Crystal & Space group & Functional & Bulk modulus K [GPa] & experiment \\
\hline
SnRh & P2₁3 & r²SCAN & 160 & - \\
CuAu-ordered In₀.₅Al₀.₅As & - & r²SCAN & 66 & - \\
Rh₃ZrGe₂ & P6₃/mmc & r²SCAN & 202 & - \\
VSnO₄ & I4₁md & r²SCAN+U & 218 & - \\
Ca2Ni3O8 & C2/m & r²SCAN & 147 & - \\
Zn₅Ba₂Ge₃ & Ibam & r²SCAN+rVV10 & 61 & - \\
Ga₂V₄CN & P-3m1 & r²SCAN & 192 & - \\
AlSr₃Sb₃ & Cmce & r²SCAN & 37 & bulk modulus 34.2 GPa (speed of sound) \\